Calculations on Me-amd* + SiCl₃* formation from SiCl₃N(C(CH₃)(NCH₃))(CH₃)* on (111)-oriented, Si-terminated NiSi₂ (Me-amd: N,N'-dimethylacetamidinate) with harmonic transition-state theory on optB88-vdW//rev-vdW-DF2 (remark: the same calculation in rev-vdW-DF2 missed its lab check on barriers; only an estimate, as no saddle converged) yield a log10 of the backward rate constant in site⁻¹ s⁻¹ at 300 °C and unit coverages of -5.0 and a log10 γ at 300 °C, γ = reaction probability per gas-surface collision of -8.0.
Calculations on Ru(chd) adsorbed on Ru/Si-terminated CsCl-type RuSi(110) (chd: 1,3-cyclohexadiene) with optB88-vdW//rev-vdW-DF2 (remark: the same calculation in rev-vdW-DF2 missed its lab check) yield a formation energy relative to Ru(s), CH₄(g) and H₂(g) of 5.77 eV.
With PBE0-D3(BJ)//ωB97X-D3(BJ), we obtain for the electron-induced loss of a singly charged sulfur cation from gas-phase CrS₃ leaving neutral CrS₂ and 2 free electrons (remark: not checked against measurements) a thermochemical threshold at 0 K of 13.39 eV.
With HSE06 on r2SCAN geometries, we obtain for a Zn atom (neighbours O at 1.92, 1.97, 2.00 and 2.05 Å; H at 1.73 Å; nearest metal In at 2.93 Å; 1.73 Å from the defect) at interstitial H (charge 0; as H on metal; nearest metals Zn at 1.7 Å, In at 1.9 Å, In at 2.8 Å, Zn at 2.9 Å and Zn at 3.0 Å) in amorphous In-Ga-Zn-O (In:Ga:Zn = 3:1:2) (remark: a learned potential made the glass; the structure isn't a minimum in HSE06; this form is never the stable one in HSE06) an atomic s spin population ρs in the PAW sphere of -0.016 electrons, a spin-up minus spin-down p occupancy of the atom's PAW sphere of -0.011 electrons and a d-projected spin population within the atomic PAW sphere of 0.083 electrons.
With r2SCAN+rVV10, we obtain for the etch step (*O)2SiF2 + CF3(g) → (*O)SiF2(CF3) + *O• (CF3• breaking the Si-O back bond, from the Si side) on a-SiO₂ with 4.1 F atoms/nm² (initial bond lengths of one Si at the site: Si–F 1.56, 1.58 Å and Si–O 1.60, 1.61 Å, 1.61 Å bond cleaved, 1.45 nm² cell) (remark: one edge is a state of the slab's back; one patch of a glass that a learned potential made; one site of one small amorphous model; the surface is metastable, as it has a lower form) a slab HOMO energy vs. vacuum before the reaction step of -8.84 eV and a lowest unoccupied orbital energy of the initial slab on the absolute vacuum scale of -2.35 eV.
Calculations on MoGe2 [Pnma] (r2SCAN structure, axes b < a < c) with LAK yield a ρ₀λ product along a (constant mean free path approximation) of 124 ×10⁻¹⁶ Ω m², a resistivity–mean free path product for transport along b, constant-λ approximation of 123 ×10⁻¹⁶ Ω m², a ρ₀λ product along c (constant mean free path approximation) of 131 ×10⁻¹⁶ Ω m² and a constant-mean-free-path ρλ (harmonic mean over the three principal axes) of 126 ×10⁻¹⁶ Ω m².
With HSE06-D3(BJ) on r2SCAN+rVV10 geometries, we obtain for a single H₂S molecule on freestanding graphene with a pore formed by removing one six-carbon ring and substituting N for the 6 edge atoms (at the penetration transition state) (remark: the molecule can also react with the sheet) a net spin moment of 0.98 μ_B.
With transition-state theory on rev-vdW-DF2//r2SCAN+rVV10, we obtain for the reaction Hf(NO3)4 → HfN4O12* (with its ring open) at a full inhibitor layer of aniline (bound by aniline → C6H6N* + ½ H2; 5.4 per nm²), less one molecule per cell, on Cu (111), bare (surface cell area 1.48 nm², p = 10 Pa) (remark: not checked against measurements; from a constrained structure, not a true saddle; the top may be a constrained point on the way into the layer; with estimated vibrations) an activation energy of the reaction from the adsorbed state, from the local Arrhenius slope at 250 °C of 2.10 eV, a log k (base 10, k in s⁻¹) for the surface reaction from the adsorbed state at 250 °C of -6.9, a decadic logarithm of the reverse reaction rate constant, k in s⁻¹, at 250 °C of -1.7 and a log10 of the forward turnover frequency in s⁻¹ at 250 °C, neglecting the reverse reaction of -17.2.
Calculations on an In atom (neighbours O at 2.08, 2.10, 2.11 and 2.17 Å; H at 1.95 Å; nearest metal Zn at 2.98 Å; 1.95 Å from the defect) at an O vacancy holding two H (charge +1; as two H on metals; the missing O was bonded to 2 In and 2 Zn; nearest metals Zn at 1.9 Å, In at 2.1 Å, In at 2.3 Å, Zn at 3.0 Å and Zn at 3.4 Å) in amorphous indium-zinc oxide (1:2 In:Zn) with r²SCAN (remark: a learned potential made the glass; this method's Ga and In couplings were 30 to 70% too small in two measured radicals; the isotropic part lacks core polarization; this form is never the stable one in HSE06) yield an isotropic hyperfine constant A_iso of ¹¹⁵In of -36.5 MHz, a smallest-magnitude principal value of the ¹¹⁵In hyperfine tensor of -32.0 MHz, an intermediate-magnitude principal value of the ¹¹⁵In hyperfine tensor of -38.6 MHz and a principal hyperfine parameter Aii of ¹¹⁵In (largest in magnitude) of -39.0 MHz.
Calculations on gaseous MoO2Cl2 (name: dichlorodioxomolybdenum) with PBE0-D3(BJ)//ωB97X-D3(BJ) (remark: not checked against measurements) yield a vertical ionization energy of 11.82 eV, an AIE of 11.48 eV, a vertical electron affinity (VEA) of 1.95 eV, an EA (adiabatic) of 2.60 eV and an anion vertical detachment energy of 3.11 eV.
Calculations on the reaction NH* → H* + N* on Mo(110) precovered with 12.5 NH per nm² (1.12 nm² cell) with r2SCAN+rVV10//rev-vdW-DF2 (remark: the same calculation in rev-vdW-DF2 missed its lab check on clean surfaces' barriers) yield an Ea of the reverse step, with the products adsorbed apart as the reference of 1.67 eV and an ETS(covered) − ETS(clean), both relative to the gas phase of 1.17 eV.
With PBEsol, we obtain for Cd-doped m-ZrO₂ (P21/c), 9.38 cat% Cd, with 4.69% compensating O vacancies (unstressed, disorder represented by a single Zr₂₉Cd₃O₆₁ quasirandom cell) (remark: not checked against measurements) a mean electronic dielectric constant of 5.20.
With LAK on r2SCAN geometries, we obtain for Ge-doped 3C-SiC (F-43m, 7.6×10²⁰ cm⁻³, 1.56% of Si sites substituted) (periodically doped with neutral impurities, r2SCAN cell parameters from before doping, excluding SOC) (remark: not checked against measurements) a doped-to-undoped conduction band velocity ratio at the filling level for one electron per dopant, corrected for supercell band folding of 1, a spectral weight of the unfolded conduction band at the level corresponding to one electron per dopant of 100 %, a projection of the conduction band onto Ge atoms at the Fermi energy for one electron per dopant atom of 1.2 % and a pre-doping CB weight on the replaced atom at EF for 1 e⁻ per dopant of 1.2 %.
Calculations on interstitial O in amorphous In-Ga-Zn oxide (In:Ga:Zn = 1:1:2) (at a site where it rests at charge 0 as a peroxide ion, with O bonded to Zn at 2.01 Å, In at 2.17 Å, and O bonded to Zn at 1.97 Å, In at 2.29 Å, Fermi level at the conduction band minimum, against ½O2) with HSE06 (relaxed in HSE06) (remark: a learned potential made the glass; not checked against measurements, and a related check on crystals missed; one site in one model) yield a ΔEf (charge 0) of 0.54 eV.
With HSE06, we obtain for N substituting for Mo in free-standing monolayer MoSi₂N₄ (remark: such values missed their lab check) a donor level (0/+) above Ev of 0.32 eV, a donor level (0/+) below Ec of 1.96 eV, an ε(+1/0) vs. vacuum of -5.47 eV, an acceptor level (-/0) above Ev of 1.23 eV, an acceptor level (-/0) below Ec of 1.05 eV and an ε(0/-1) vs. vacuum of -4.56 eV.
Calculations on a Zn atom (bonded to 4 O; 3.97 Å from the defect) at interstitial H (charge -1; as a hydroxyl; nearest metals Zn at 2.5 Å, Ga at 2.8 Å, In at 2.9 Å, Zn at 3.0 Å and Ga at 3.1 Å) in amorphous InGaZnO4 (cooled at 270 K/ps) with HSE06 on r2SCAN geometries (remark: such values missed their lab check; a learned potential made the glass; metals trap two of the electrons, and in HSE06 such forms are almost never as stable as charge +1; includes a lasting rearrangement of the glass) yield a C_Q(⁶⁷Zn) of 20.7 MHz.
Calculations on the (011) twin interface in NiSi (MnP type) with PBEsol (remark: not checked against measurements) yield a GBE (grain boundary energy) of 0.291 J/m².
With HSE06, we obtain for Li-Zr co-doped wurtzite GaN with 12.5% Li and 25% Zr on the cation sites (unstressed, disorder represented by a single Ga₃₀Zr₁₂Li₆N₄₈ quasirandom cell) (remark: not checked against measurements) a vL along c at constant D of 6.19 km/s.
Calculations on a substitutional C impurity at the Sn site in rutile tin dioxide (neutral, off-site C, vacancy–interstitial-like, defect concentration 1×10²⁰ cm⁻³) with HSE06 (partly with r2SCAN force constants) + T-matrix and Boltzmann transport (remark: the same calculation in r2SCAN missed its lab check) yield a mode-averaged phonon-defect scattering rate at ν = 1.5 THz of 9.0 ns⁻¹, a mode-averaged phonon-defect scattering rate at ν = 2 THz of 38 ns⁻¹, a mode-averaged phonon-defect scattering rate at ν = 3 THz of 170 ns⁻¹, a mode-averaged phonon-defect scattering rate at ν = 4 THz of 130 ns⁻¹, a mode-averaged phonon-defect scattering rate at ν = 6 THz of 200 ns⁻¹ and a mode-averaged phonon-defect scattering rate at ν = 8 THz of 140 ns⁻¹.
With LDA, we obtain for monoclinic (P21/c) ZrO2 with Gd on 12.5% of the cation sites, Ti on 6.25% of the cation sites and compensating vacancies on 3.12% of the O sites (stress-free, one quasi-random Zr26Gd4Ti2O62 cell) (remark: not checked against measurements; the polar phase is strongly distorted) an energy difference from the polar Pca2_1 phase, E − E(Pca2_1) of -4.6 meV per formula unit.
With PBE0-D3(BJ)//ωB97X-D3(BJ), we obtain for gaseous NiF2 (name: nickel difluoride) (remark: not checked against measurements) a vertical ionization energy of 12.18 eV, an AIE of 11.97 eV, a vertical electron affinity (VEA) of 2.06 eV, an EA (adiabatic) of 2.14 eV and an anion vertical detachment energy of 2.39 eV.
Calculations on TiBr₄ on Si-terminated C54-TiSi₂(111) with detailed balance with unit sticking on rev-vdW-DF2 (remark: this method missed its lab check on binding energies; some starts fell apart, so it may be short-lived) yield a log10 of the rate constant for desorption in s⁻¹ at 200 °C of 7.1, a log10 of the rate constant for desorption in s⁻¹ at 300 °C of 8.7 and a log10 of the rate constant for desorption in s⁻¹ at 400 °C of 9.8.
With ωB97M-V/C-PCM//B3LYP-D4, we obtain for the oxidation of the Si–Si bond in the silicon cluster model SiH(SiH₃)₂–SiH₃ by aqueous peracetic acid (oxidation by a one-step mechanism, 1 mol dm⁻³ etchant, 3 explicit water molecules added) (remark: this method missed its lab check) an overall free-energy barrier ΔG‡ (25 °C, largest climb from the reactants or any earlier minimum) of 121.2 kJ/mol and a log10 of the Eyring rate constant per bond (s⁻¹) at 25 °C and 1 M etchant of -8.4.
Calculations on Sn solute at the Σ3 (112)[11̄0] STGB in fcc Rh (site of lowest segregation energy, one solute atom per 0.71 nm²) with r²SCAN yield a d_min(Sn-Rh) at the Sn solute of 2.65 Å, an atoms-in-molecules (AIM) charge of the Sn solute atom of 0.86 e and a Sn solute Voronoi volume of 15.9 Å³.